Calculated properties

- SiC (R-3m), +1.6% uniaxial strain along [11-20], other dimensions held: PBEsol calculated smallest direct gap 1.757 eV [lab value: unstrained SiC (cubic, F-43m): smallest direct gap = 6.0 eV (300 K)]
- AuGaS3 (Cc): PBEsol calculated smallest direct gap 0.390 eV
- yttrium oxyselenide (P3̄m1), +1% uniaxial strain along [0001]: HSE06@PBE calculated smallest direct gap 3.278 eV
- K₅AgSe₃ (P6̄2m), +1.5% biaxial strain in the (0001) plane, other dimensions held: PBEsol calculated smallest direct gap 1.066 eV